{"compound": "the reaction RuH(PF3)3* → RuH(PF3)2* + PF3* on Ru(0001)", "method": "rev-vdW-DF2", "remark": "an earlier saddle may be higher", "Ru-P distance in the transition state (breaking bond) [Å]": 3.27, "magnitude of the transition state's imaginary frequency (rigid slab) [cm-1]": 35, "net Bader charge on the adsorbate in the transition state [e]": -0.47, "zero-point correction to the forward barrier [eV]": 0.00}